Computed values

ωB97X-D3(BJ) gives the formation of Cu(SiCl2I) from CuI and SiCl2 via gas-phase insertion an internuclear separation of the reacting Cu–I bond in the first reactant of 2.37 Å, a Cu-I Mayer BO (reacting bond, reactant 1) of 1.04 and a Hirshfeld stockholder charge of the first reactant's copper atom of 0.36 e.